[r2SCAN+rVV10] bare Ru(0001), HfI4 adsorbed on a full inhibitor layer of ethanol (bound by EtOH → C2H5O* + ½ H2; 5.7 per nm²), 1.57 nm² cell (remark: not checked against measurements; it binds more strongly between the inhibitors): E_ads of the molecule (negative = bound) = -0.57 eV
[r2SCAN+rVV10] amorphous SiO2 with 4.1 OH per nm², MoF6 adsorbed on a full inhibitor layer of trimethoxy(propyl)silane (bound by Si(nPr)(OMe)3 + H* → SiC5H13O2* + CH4O; 2.8 per nm²), 1.45 nm² cell (remark: not checked against measurements; one patch of a glass that a learned potential made; the slab has a lower form): E_ads of the molecule (negative = bound) = -0.32 eV
[optB88-vdW//r2SCAN+rVV10] clean Mo(110), Mo(C6H6)2 adsorbed on a full inhibitor layer of butanethiol (bound by BuSH → C4H9S* + ½ H2; 5.9 per nm²), slab cell with a surface area of 1.54 nm² (remark: not checked against measurements; a structure isn't fully relaxed): E_ads of the molecule (negative = bound) = -0.39 eV
[r2SCAN+rVV10] amorphous HfO2 surface with an OH density of 6.7 nm⁻², diethyl disulfide adsorbed, slab cell with a surface area of 1.19 nm² (remark: not checked against measurements; one patch of a glass that a learned potential made): E_ads of the molecule (negative = bound) = -1.25 eV
[rev-vdW-DF2//r2SCAN+rVV10] clean Cu(111), butylamine adsorbed, slab cell with a surface area of 0.88 nm² (remark: this method missed its lab check on desorption): E_ads of the molecule (negative = bound) = -1.00 eV
[optB88-vdW//r2SCAN+rVV10] amorphous Al2O3 surface with an OH density of 7.2 nm⁻², dichlorobis(cyclopentadienyl)hafnium adsorbed, slab cell with a surface area of 1.11 nm² (remark: not checked against measurements; one patch of a glass that a learned potential made; the slab has a lower form): E_ads of the molecule (negative = bound) = -1.50 eV
[r2SCAN+rVV10] clean W(110), dicarbonyl(methylcyclopentadienyl)(nitrosyl)molybdenum adsorbed on a full inhibitor layer of butanethiol (bound by BuSH → C4H9* + S* + ½ H2; 2.7 per nm²), less one molecule per cell,, slab cell with a surface area of 1.48 nm² (remark: not checked against measurements): E_ads of the molecule (negative = bound) = -1.03 eV
[rev-vdW-DF2//r2SCAN+rVV10] pristine (100) surface of TiN, bis(cyclopentadienyl)ruthenium adsorbed on a full inhibitor layer of bis(dimethylamino)dimethylsilane (bound by SiMe2(NMe2)2 → SiC4H12N* + C2H6N*; 1.1 per nm²), less one molecule per cell,, slab cell with a surface area of 1.78 nm² (remark: not checked against measurements): E_ads of the molecule (negative = bound) = -0.69 eV
[rev-vdW-DF2//r2SCAN+rVV10] a-Si3N4 with an areal density of 4.3 per nm² for NH2 and 4.3 per nm² for NH, (1,3-cyclohexadiene)(p-cymene)ruthenium adsorbed on a full inhibitor layer of acetylacetone (enol) (bound by Hacac + NH2* → C5H7O2* + NH3; 3.4 per nm²), less one molecule per cell,, slab cell with a surface area of 1.16 nm² (remark: not checked against measurements; crowded by its periodic images; one patch of a glass that a learned potential made; the slab has a lower form): E_ads of the molecule (negative = bound) = -0.74 eV